Calculated properties

Task: estimate the DFT (PBEsol) result for orthorhombic CdAlPt4Ca4 (space group Pmmm) (m/n superlattice, m = 1, n = 1).
Answer: volume 21.4 Å³ per atom

Q: What does mBEEF give for rhombohedral ordered Ga0.5Al0.5O (space group R-3m) (remark: doubtful: it includes the strain energy of another functional's geometry)?
A: The formation energy is -2.41 eV per atom.

Q: What does HSE06 hybrid DFT give for cubic NiSc (space group Pm-3m)?
A: The density of states within about 0.4 eV of the Fermi level is 0.463 states/eV per atom.

Task: estimate the MVS result for KNaNbCl2Br4 (space group C2/m) (2 + 2 superlattice).
Answer: density of states within about 0.4 eV of the Fermi level 0.812 states/eV per atom

Q: What does DFT-LDA give for orthorhombic AlTi3 (space group Pmmn)?
A: The density of states within about 0.4 eV of the Fermi level is 1.103 states/eV per atom.

Task: estimate the PET-OMat-S (machine-learned potential) result for monoclinic ZnCaP (space group C2/m).
Answer: formation energy -0.77 eV per atom

Q: What does r2SCAN meta-GGA give for monoclinic RuBC (space group P2_1/m) (m/n superlattice, m = 2, n = 2)?
A: The formation energy is 0.33 eV per atom.

Q: What does r2SCAN meta-GGA give for Hf3Al (space group Pmmn)?
A: The formation energy is -0.23 eV per atom.

Q: What does MACE-MPA-0 (machine-learned potential) give for orthorhombic GaAlCr5Mo (space group Pmm2) (m/n superlattice, m = 1, n = 1)?
A: The shear modulus (Hill average) is 104.3 GPa, the Young's modulus (Hill average) is 262.3 GPa, the highest zone-centre vibration of the computed cell is 363.7 cm⁻¹, the Poisson's ratio (Hill average) is 0.257, the longitudinal speed of sound in a polycrystal is 6.599 km/s and the transverse speed of sound in a polycrystal is 3.772 km/s.

Task: estimate the PET-MAD-S 1.6 (machine-learned potential) result for tetragonal AlWNbTa (space group P4mm) (m/n superlattice, m = 3, n = 3).
Answer: formation energy -0.14 eV per atom

Q: What does PET-OMat-S+D3(BJ) (machine-learned potential) give for monoclinic ordered Ba0.5Sr0.5C2 (space group C2/m) (m/n superlattice, m = 2, n = 2)?
A: The formation energy is 0.01 eV per atom.

Q: What does HSE06 hybrid DFT give for B2 Mo0.5W0.5 (m/n superlattice, m = 1, n = 1)?
A: The computed band gap is 0.00 eV.